First-principles data

According to HSE06, AlSbO<sub>3</sub> (space group R-3) has a calculated minimum direct band gap of 4.73 eV, a calculated E<sub>g</sub> (with SOC) of 3.82 eV and a calculated spin-orbit-corrected direct band-gap energy of 4.73 eV.
At the r²SCAN level, scandium nickel iridium germanide (Sc<sub>2</sub>Ni<sub>3</sub>IrGe<sub>4</sub>) (space group P-4m2) shows a ⟨ε<sub>2</sub>^inter⟩ (800–2500 nm) of 26.
At the r2SCAN+rVV10 level, C<sub>9</sub>H<sub>27</sub>Si<sub>3</sub>Sn (space group R32) shows an average volume of tin atoms by Bader partitioning of 33.9 Å3, an average volume of silicon atoms by Bader partitioning of 9.5 Å3, an average volume of carbon atoms by Bader partitioning of 14.4 Å3 and an average volume of hydrogen atoms by Bader partitioning of 7.8 Å3.
At the r²SCAN level, K<sub>2</sub>Ca<sub>2</sub>Ge<sub>2</sub>O<sub>7</sub> (space group P-31m) shows an average volume of potassium atoms by Bader partitioning of 18.6 Å3, an average volume of calcium atoms by Bader partitioning of 11.6 Å3, an average volume of germanium atoms by Bader partitioning of 8.0 Å3 and an average volume of oxygen atoms by Bader partitioning of 16.0 Å3.
According to r2SCAN+U, magnesium titanium oxide (MgTi<sub>11</sub>O<sub>20</sub>) (space group Pm) has a depth of the opposite-spin VBM below the overall VBM of 0.18 eV and an opposite-spin conduction band edge above the CBM of 0.02 eV.
At the r2SCAN+U+rVV10 level, CoMoSeO<sub>6</sub> (space group P2<sub>1</sub>2<sub>1</sub>2) shows an EFG V<sub>zz</sub> (Co) of -6.52 ×10²¹ V/m², an EFG asymmetry parameter η at the Co site of 0.48, a size of the Co NMR quadrupolar coupling C<sub>Q</sub> of 66.2 MHz, a highest zero-field quadrupole resonance frequency of the Co nuclei of 13.8 MHz, an EFG V<sub>zz</sub> (Mo) of 7.91 ×10²¹ V/m² and an EFG asymmetry parameter η at the Mo site of 0.38.
At the r2SCAN+rVV10 level, C<sub>13</sub>H<sub>9</sub>ClF<sub>5</sub>N (space group Pc) shows an occupation n_3p per Cl atom of 5.7, a Cl 3p-band center vs. VBM (occupied states) of -0.26 eV, an occupation n_2p per F atom of 5.2 and a F 2p-band center vs. VBM (occupied states) of -6.04 eV.
According to r²SCAN, MgTa<sub>3</sub>Fe<sub>8</sub> intermetallic (space group P3m1) has an electronic density of states at the Fermi level N(E<sub>F</sub>) of 0.70 per eV per atom.
According to r2SCAN+rVV10, AmTe (space group Fm-3m) has a magnetization M of 3.50 μB/atom.
According to r2SCAN+U shifted to the HSE06 gap, lithium vanadium oxide (Li<sub>3</sub>V<sub>5</sub>O<sub>10</sub>) (space group P-1) has a principal refractive index at 589 nm (10° from a) of 2.18, a 589 nm index of refraction with vibration direction nearly normal to (001) of 2.29 and a RI at 589 nm (vibration direction 23° from b) of 2.67.
At the r2SCAN+U level, lead chromium fluoride (PbCrF<sub>5</sub>) (space group C2/c) shows a m<sub>e</sub>*[001] of 0.77 m_e.
At the r²SCAN level, TiCo<sub>4</sub>Al intermetallic (space group F-43m) shows a reflectivity for light of wavelength 450 nm of 59 %, a reflectivity for light of wavelength 550 nm of 56 %, a reflectivity for light of wavelength 633 nm of 62 % and a reflectivity for light of wavelength 650 nm of 63 %.
At the r²SCAN level, NdMg2Ag (space group Fm-3m) shows a ΔE<sub>f</sub> of -0.11 eV atom⁻¹.
According to r²SCAN, rubidium potassium cadmium fluoride (RbKCdF<sub>4</sub>) (space group I4mm) has an occupation n_4p per Rb atom of 6.0, a Rb 4p-band center vs. VBM (occupied states) of -8.08 eV, an occupation n_3p per K atom of 6.0, a K 3p-band center vs. VBM (occupied states) of -10.97 eV, an occupation n_4d per Cd atom of 9.9 and a Cd 4d-band center vs. VBM (occupied states) of -5.07 eV.
According to r²SCAN, SrSn(PO<sub>4</sub>)<sub>2</sub> (space group C2/c) has an elastic stiffness C44 of 57.9 GPa, an elastic stiffness C55 of 38.9 GPa, an elastic stiffness C66 of 49.3 GPa, an elastic stiffness C15 of 15.1 GPa, an elastic stiffness C25 of 7.2 GPa and an elastic stiffness C35 of 6.4 GPa.
According to r²SCAN, FeZn<sub>7</sub> intermetallic (space group Fm-3m) has a Fe-3d N(E<sub>F</sub>) per eV per Fe atom of 0.79 and a Zn-3d N(E<sub>F</sub>) per eV per Zn atom of 0.008.
At the r2SCAN+rVV10 level, C<sub>9</sub>H<sub>7</sub>NO<sub>4</sub>Zn (space group C2/c) shows an average volume of nitrogen atoms by Bader partitioning of 11.7 Å3, an average volume of hydrogen atoms by Bader partitioning of 5.9 Å3, an average volume of zinc atoms by Bader partitioning of 9.6 Å3, an average volume of carbon atoms by Bader partitioning of 8.2 Å3 and an average volume of oxygen atoms by Bader partitioning of 14.6 Å3.
At the HSE06 level, mercury cadmium selenide (HgCdSe<sub>2</sub>) (space group Cm) shows a calculated minimum direct band gap of 0.64 eV, a calculated E<sub>g</sub> (with SOC) of 0.52 eV and a calculated spin-orbit-corrected direct band-gap energy of 0.52 eV.
According to r²SCAN, Sr3Pt2Sn7 (space group Cmmm) has a spectral width of the hyperbolic regime of 0.00 eV and a ⟨ε<sub>2</sub>^inter⟩ (800–2500 nm) of 33.
At the r2SCAN shifted to the HSE06 gap level, CeTh3O8 (space group Pm-3m) shows a static refractive index n(0) of 2.14, an electronic dielectric constant of 4.57, a real part of the complex refractive index at 589 nm of 2.21, a constringence of 21, a direct absorption onset at α = 1 μm⁻¹ of 3.60 eV and a calculated energy difference ΔE (absorption onset minus band gap) of 0.14 eV.
At the r2SCAN+rVV10 level, Sr8AgN2 (space group C2/m) shows a cell volume per atom of 43.6 Å³ per atom.
According to r2SCAN+rVV10, FeAgSb6 (space group C2/m) has an EFG V<sub>zz</sub> (Fe) of -1.77 ×10²¹ V/m², an EFG asymmetry parameter η at the Fe site of 0.79, an EFG V<sub>zz</sub> (Ag) of 1.01 ×10²¹ V/m² and an EFG asymmetry parameter η at the Ag site of 0.82.
According to r²SCAN, BaNiAs2 (space group Fmm2) has a cell volume per atom of 23.7 Å³ per atom.
According to HSE06, rubidium potassium calcium chloride (Rb<sub>2</sub>KCaCl<sub>5</sub>) (space group Immm) has a calculated band gap E<sub>g</sub> of 5.73 eV.